Calculated properties

We ran optB86b-vdW on bilayer MgBr2 (parallel, AbC BcA stacking) (sites lettered from the bottom, anions in capitals) (remark: not checked against measurements; sensitive to the choice of valence shells) and found that its energy relative to AbC AbC stacking is 2.40 meV per unit cell and its interlayer spacing between the facing atomic planes is 3.270 Å. When a parallel heterobilayer of MgCl2 on HfS2 in the AbC CaB stacking (sites lettered from the bottom, anions in capitals, strained to a common lattice) is calculated with optB86b-vdW (remark: not checked against measurements), the energy relative to AbC AbC stacking is 57.62 meV per unit cell, the interlayer spacing between the facing atomic planes is 3.583 Å and the electrostatic potential step (vacuum above minus below) is 104.0 mV. We ran r2SCAN+rVV10 on a parallel bilayer of CdI2-type PbBr2 with its upper layer shifted 5/6 of the cell's long diagonal from AbC CaB stacking (sites lettered from the bottom, anions in capitals, AbC AbC is at 1/3) (remark: not checked against measurements) and found that its energy relative to AbC AbC stacking is 51.38 meV per unit cell and its interlayer spacing between the facing atomic planes is 3.537 Å. When the bilayer with HfS2 below and PtSSe above, AbC CaB stacking, PtSSe layered Se-Pt-S from the bottom (sites lettered from the bottom, anions in capitals, strained to a common lattice) is calculated with r2SCAN+rVV10 (remark: not checked against measurements), the energy relative to AbC AbC stacking is 75.82 meV per unit cell, the interlayer spacing between the facing atomic planes is 3.714 Å and the electrostatic potential step (vacuum above minus below) is -645.8 mV. When a bilayer of HfSSe (Se-Hf-S from the bottom) on ZrS2 midway between AbC AbC and AbC BcA stacking (sites lettered from the bottom, anions in capitals, strained to a common lattice) is calculated with HSE06-D3(BJ) on r2SCAN+rVV10 geometries (remark: not checked against measurements; sensitive to the layer spacing, which this method didn't relax), the energy relative to AbC AbC stacking is 38.88 meV per unit cell. When monolayer MgCl2 on monolayer SnS2 (parallel, AbC BcA stacking) (sites lettered from the bottom, anions in capitals, strained to a common lattice) is calculated with rev-vdW-DF2 (remark: not checked against measurements), the energy relative to AbC AbC stacking is 1.74 meV per unit cell, the interlayer spacing between the facing atomic planes is 3.109 Å, the electrostatic potential step (vacuum above minus below) is 95.1 mV, the interlayer shear mode of rigid layers is 18.1 cm-1 and the interlayer breathing mode of rigid layers is 37.7 cm-1. We ran HSE06-D3(BJ) on r2SCAN+rVV10 geometries on a parallel bilayer of MgCl2 on PtS2 in AbC CaB stacking (sites lettered from the bottom, anions in capitals, strained to a common lattice) (remark: not checked against measurements; sensitive to the layer spacing, which this method didn't relax) and found that its energy relative to AbC AbC stacking is 83.28 meV per unit cell. We ran rev-vdW-DF2 on parallel CdI2-type ZnBr2-on-SnS2 bilayer, AbC BcA stacked (sites lettered from the bottom, anions in capitals, strained to a common lattice) (remark: not checked against measurements; sensitive to the choice of valence shells) and found that its energy relative to AbC AbC stacking is 6.51 meV per unit cell and its interlayer spacing between the facing atomic planes is 3.168 Å. We ran DFT (LDA) on a parallel bilayer of CdI2-type PbCl2 in AbC CaB stacking (sites lettered from the bottom, anions in capitals) (remark: not checked against measurements) and found that its energy relative to AbC AbC stacking is 65.96 meV per unit cell and its interlayer spacing between the facing atomic planes is 3.506 Å. We ran optB86b-vdW on a parallel bilayer of CdI2-type ZnBr2 on ZrSe2 midway between AbC AbC and AbC BcA stacking (sites lettered from the bottom, anions in capitals, strained to a common lattice) (remark: not checked against measurements; sensitive to the choice of valence shells) and found that its energy relative to AbC AbC stacking is 19.41 meV per unit cell and its interlayer spacing between the facing atomic planes is 3.259 Å. When a parallel bilayer of MgBr2 on ZrSe2 in AbC BcA stacking (sites lettered from the bottom, anions in capitals, strained to a common lattice) is calculated with optB86b-vdW (remark: not checked against measurements; sensitive to the choice of valence shells), the energy relative to AbC AbC stacking is 12.18 meV per unit cell and the interlayer spacing between the facing atomic planes is 3.246 Å. We ran r2SCAN+rVV10 on a bilayer of BiTeI (Te-Bi-I from the bottom) with its upper layer shifted 7/12 of the cell's long diagonal from AbC CaB stacking (sites lettered from the bottom, anions in capitals, AbC AbC is at 1/3) (remark: not checked against measurements) and found that its energy relative to AbC AbC stacking is 16.12 meV per unit cell, its interlayer spacing between the facing atomic planes is 3.431 Å and its electrostatic potential step (vacuum above minus below) is -793.4 mV. We ran optB86b-vdW on a parallel bilayer of CdI2-type ZnBr2 in AbC CaB stacking (sites lettered from the bottom, anions in capitals) (remark: not checked against measurements; sensitive to the choice of valence shells) and found that its energy relative to AbC AbC stacking is 57.10 meV per unit cell and its interlayer spacing between the facing atomic planes is 3.797 Å.